MgInCr4Se8 (F-43m)
functional: r²SCAN
second-order elastic constant C<sub>11</sub>: 83.1 GPa
second-order elastic constant C<sub>12</sub>: 56.9 GPa
second-order elastic constant C<sub>44</sub>: 35.4 GPa

Na<sub>2</sub>CaPaS<sub>4</sub> (#10)
functional: r²SCAN
largest magnetic moment from the spin density integrated over an atomic sphere: 0.92 μ_B